Calculated properties

According to PBEsol, the (10-10) surface of LiIrF6 (R-3) (4.5 Å film) has a surface energy γ of 0.1 J m⁻².
According to HISS, an Al3CuSi2Y3(10-10) slab (P-62m) (11.9 Å thick film) (remark: doubtful: it includes the strain energy of another functional's geometry) has a surface energy γ of 1.3 J m⁻².
At the BEEF-vdW level, a RhSn2(1 0 1) slab (I4/mcm) (4.2 Å thick film) (remark: doubtful: it includes the strain energy of another functional's geometry) shows a surface energy γ of 0.8 J m⁻².
At the HSE12 level, a C3Sc2W2(0 0 1) slab (C2/m) (15.5 Å thick film) (remark: doubtful: it includes the strain energy of another functional's geometry) shows a surface energy γ of 2.5 J m⁻².
At the HSE06 level, a Ru5W(10-10) slab (P-62m) (12.2 Å thick film) (remark: doubtful: it includes the strain energy of another functional's geometry) shows a surface energy γ of 3.6 J m⁻².
According to SG4, a CInNbTa(11-20) slab (P-6m2) (4.7 Å thick film) (remark: doubtful: it includes the strain energy of another functional's geometry) has a surface energy γ of 2.5 J m⁻².
At the r2SCAN level, a FeRu3Sc4(1 0 0) slab (I4/mmm) (4.5 Å thick film) shows a surface energy γ of 1.8 J m⁻².
At the HSE06 level, an Ir5MgW4(1 1 0) slab (P4/mmm) (3.9 Å thick film) (remark: doubtful: it includes the strain energy of another functional's geometry) shows a surface energy γ of 3.3 J m⁻².
At the r²SCAN+rVV10 level, a Bi2FeO6Sn(0 1 0) slab (P2_1/c) (12.0 Å thick film) (remark: doubtful: it includes the strain energy of another functional's geometry) shows a surface energy γ of 1.0 J m⁻².
According to BEEF-vdW, a CuO6Ru2(1 0 0) slab (P4_2/mnm) (6.7 Å thick film) (remark: doubtful: it includes the strain energy of another functional's geometry) has a surface energy γ of 1.0 J m⁻².
At the HSE06 level, an Al2Ta3(1 0 0) slab (P4/mbm) (13.8 Å thick film) (remark: doubtful: it includes the strain energy of another functional's geometry) shows a surface energy γ of 3.0 J m⁻².
According to PBEsol, a PSbSnZn(0 1 0) slab (Cc) (12.7 Å thick film) has a surface energy γ of 0.6 J m⁻².
At the MS-B86bl level, a CaO3Pb(1 0 0) slab (Pnma) (5.9 Å thick film) (remark: doubtful: it includes the strain energy of another functional's geometry) shows a surface energy γ of 0.8 J m⁻².
According to PBEsol, a CaY3(11-20) slab (P-6m2) (3.6 Å thick film) (remark: doubtful: the cells may differ in a second way, such as a distortion that only some of them made, so their differences needn't come from the stated change) has a surface energy γ of 1.0 J m⁻².
According to r2SCAN, an AuBaSn(11-20) slab (P-6m2) (4.9 Å thick film) has a surface energy γ of 0.6 J m⁻².
At the HISS level, an Au4Cu4In(1 0 0) slab (I4/m) (8.0 Å thick film) (remark: doubtful: it includes the strain energy of another functional's geometry) shows a surface energy γ of 0.9 J m⁻².